When YRh2(100) surface (#227) (terminated by half a layer of Y, with 2 Rh beneath) is calculated with r2SCAN, the outer atoms move out from slab middle (Y) is -0.24 Å.
When Ba2CaSeO6(111) surface (#225) (terminated by half a layer of Ca, with Ba beneath) is calculated with r2SCAN, the outer atoms move out from slab middle (Ca) is -0.25 Å.